{"formula": "Y3AlN", "sg": "No. 63", "case": "neutral vacant Y site (15-fold site), 30-site supercell", "xc": "DFT (PBEsol)", "density of electronic states g(E) within roughly 0.4 eV on either side of the Fermi level [states/eV per atom]": 0.707}